1. layer of atomic H on the Ir(111) surface, 10.3 H atoms per nm²: RPBE on rescaled rev-vdW-DF2 geometries (remark: the same calculation in rev-vdW-DF2 missed its lab check on pure metals) mean adsorption energy per H atom (H taken from gaseous ½ H2, negative if exothermic) -0.27 eV
2. layer of atomic H on the Cu(111) surface, 15.8 H atoms per nm²: r2SCAN+rVV10 on rescaled rev-vdW-DF2 geometries (remark: the same calculation in rev-vdW-DF2 missed its lab check on pure metals) mean adsorption energy per H atom (H taken from gaseous ½ H2, negative if exothermic) -0.26 eV